Computed values

1. clean (100)-oriented TiN surface, dicarbonyl(cyclopentadienyl)(ethyl)ruthenium adsorbed on a full inhibitor layer of aniline (bound by aniline → C6H6N* + ½ H2; 4.5 per nm²), less one molecule per cell,, 1.78 nm² surface unit cell: transition-state theory on rev-vdW-DF2//r2SCAN+rVV10 (remark: not checked against measurements; with estimated vibrations) decadic logarithm of the molecular desorption rate constant in s⁻¹ at 150 °C 11.8
2. amorphous SiO₂ surface bearing 4.1 OH groups per nm², tricarbonyl(trimethylenemethane)ruthenium adsorbed on a full inhibitor layer of benzoic acid (bound by PhCOOH + OH* → C7H5O2* + H2O; 3.4 per nm²), 1.45 nm² surface unit cell: transition-state theory on HSE06-D3(BJ)//r2SCAN+rVV10 (remark: not checked against measurements; one patch of a glass that a learned potential made; the slab has a lower form; with estimated vibrations) decadic logarithm of the molecular desorption rate constant in s⁻¹ at 150 °C 12.2
3. clean (110) surface of tungsten, tricarbonyl(cycloheptatriene)molybdenum adsorbed on a full inhibitor layer of butanal (bound by butanal → C4H7O* + ½ H2; 4.0 per nm²), 1.48 nm² surface unit cell: transition-state theory on optB88-vdW//r2SCAN+rVV10 (remark: not checked against measurements; with estimated vibrations) decadic logarithm of the molecular desorption rate constant in s⁻¹ at 150 °C 10.8, decadic logarithm of the molecular desorption rate constant in s⁻¹ at 250 °C 12.2, decadic logarithm of the molecular desorption rate constant in s⁻¹ at 350 °C 13.1
4. clean (111) surface of copper, SiH3(NSi2H6) adsorbed on a full inhibitor layer of aniline (bound by aniline → C6H6N* + ½ H2; 5.4 per nm²), less one molecule per cell,, 1.48 nm² surface unit cell: transition-state theory on optB88-vdW//r2SCAN+rVV10 (remark: not checked against measurements; with estimated vibrations) decadic logarithm of the molecular desorption rate constant in s⁻¹ at 150 °C 11.3, decadic logarithm of the molecular desorption rate constant in s⁻¹ at 250 °C 12.3, decadic logarithm of the molecular desorption rate constant in s⁻¹ at 350 °C 12.9